Simulation summary

Within r²SCAN+rVV10, a top Si atom (originally bonded to 4 O) carrying 2 CF3COO (the surface has 2 H on its O atoms) on amorphous SiO2 with 1.4 free OH per nm² (1.45 nm² cell) (remark: a state may be metastable; another Si also takes a fifth neighbour, which the equation doesn't show; one patch of a glass that a learned potential made; the site is in a strained three-membered ring; the surface is metastable, as it has a lower form) is found to have a distance the Si atom is displaced outwards of 1.73 Å and a residual coordination number of the Si atom to the surface of 1.